Calculated properties

At the DFT (LDA) level, Li3H3ICl2Br3 in Cm shows a mixing energy relative to LiHClBr and LiHIBr in the Cm structure of 6.348 meV per atom.